Computed values

Hf10Zn4AlGa (Cmmm) / hybrid DFT (HSE06) / calculated band-gap energy: 0.00 eV
CaAg₂Ga (Pnma, orthorhombic), (100) facet, d_slab = 11.6 Å / DFT-PBEsol / calculated band-gap energy: 0.00 eV
Ti₄NiZn (P4/mmm, tetragonal), (101) facet, d_slab = 11.4 Å / hybrid DFT (HSE06) / calculated band-gap energy: 0.00 eV
LaSc₂Ni (P4/mmm, tetragonal) / hybrid DFT (HSE06) / calculated band-gap energy: 0.00 eV
BeCdPb₂As₄ (I-42m, tetragonal) / hybrid DFT (HSE06) / calculated band-gap energy: 0.00 eV
HfZr3N2 (Amm2) / HSEsol / calculated band-gap energy: 0.00 eV
Au₄Ag₃CdIn (Cm, monoclinic) / hybrid DFT (HSE06) / calculated band-gap energy: 0.00 eV
IrRh₂ (I4₁/amd, tetragonal), (001) facet, d_slab = 22.8 Å / hybrid DFT (HSE06) / calculated band-gap energy: 0.00 eV
Be₂Mg₄TeSe₂S₃ (Cm, monoclinic) / N12-SX / calculated band-gap energy: 2.67 eV
Fe₄Pd₄Ni (I4/mmm, tetragonal), (110) facet, d_slab = 11.4 Å / DFT (r2SCAN) / calculated band-gap energy: 0.00 eV
ZrNiSi (Imm2, orthorhombic) / hybrid DFT (HSE06) / calculated band-gap energy: 0.00 eV
LaPdGa₂Si (Imm2, orthorhombic) / hybrid DFT (HSE06) / calculated band-gap energy: 0.00 eV